fcc Ir Σ7 (321)[-111] symmetrical tilt boundary containing Ru, substituted for the most compressed Ir atom, one solute atom per 0.83 nm² of grain boundary by DFT-r2SCAN (remark: this method missed its lab check) → impurity segregation energy with respect to the substitutional position in bulk Ir (negative = attractive) -0.03 eV